zinc-blende InP (F-43m), Ga migration by the interstitial mechanism, path: the lowest for long-range travel, charge +3 by DFT (r2SCAN) (remark: this method missed its lab check) => ΔV_m (> 0 if the migration barrier rises under compression) 9.7 Å³, strain derivative of the migration barrier for biaxial strain in the (001) plane (tensile positive), minimum over orientations -58 meV/%, strain derivative of the migration barrier for biaxial strain in the (001) plane (tensile positive), maximum over orientations 3 meV/%, lowest (signed) strain coefficient of the migration energy among orientations, under uniaxial tension along [110] -29 meV/%, highest change in migration barrier per unit tensile strain over all orientations, uniaxial stress along [110] 24 meV/%